Task: estimate the r2SCAN+rVV10 with HSE06 band edges result for C on P's site in Sr3AlP3 (Cmce) (site 8f at 0 0.21 0.4, in the growth that favours it most).
Answer: formation energy in the +2 charge state with the Fermi level at the valence band maximum 1.37 eV, formation energy in the 0 charge state with the Fermi level at the valence band maximum 1.76 eV and formation energy in the -1 charge state with the Fermi level at the valence band maximum 2.50 eV